Simulation summary

At the r²SCAN+rVV10 level, the (112̄0) facet of rhombohedral ordered CdTe₀.₇₅Se₀.₂₅ (#160) (Cd₄Te₃Se-terminated, with Cd₄Te₃Se beneath) shows an isotropic part of the surface stress tensor (positive for tension) of 0.3 N/m.
At the r2SCAN level, the (112̄0) facet of hexagonal ZrV₆P₄ (#187) (P-terminated, with 2 V beneath) shows an isotropic part of the surface stress tensor (positive for tension) of 0.4 N/m.
At the r2SCAN level, the (0001) facet of kotulskite (palladium monotelluride) (terminated by a half layer of Te, with Pd beneath) shows an isotropic part of the surface stress tensor (positive for tension) of 1.5 N/m.
At the r2SCAN level, the (100) surface of SrNiGe3 (I4mm) (ending in SrNiGe3 over SrNiGe3) shows an isotropic part of the surface stress tensor (positive for tension) of 1.7 N/m.
At the r²SCAN+U level, the (001) facet of tetragonal Sr₂MnO₄ (#139) (O-terminated, with Sr beneath) shows an isotropic part of the surface stress tensor (positive for tension) of 1.5 N/m.
At the r2SCAN level, the (001) facet of tetragonal CaMnSi (#129) (Ca-terminated, with Si beneath) shows an isotropic part of the surface stress tensor (positive for tension) of 1.0 N/m.
At the r2SCAN level, the (101) facet of orthorhombic Sr₂RuO₅ (#62) (terminated by 2 O, with Sr, O and Sr₂RuO₃ beneath) shows an isotropic part of the surface stress tensor (positive for tension) of 0.4 N/m.
According to r2SCAN, the (0001) facet of rhombohedral CuAsO₃ (#148) (terminated by a half layer of As, with 3 O beneath) has an isotropic part of the surface stress tensor (positive for tension) of 0.4 N/m.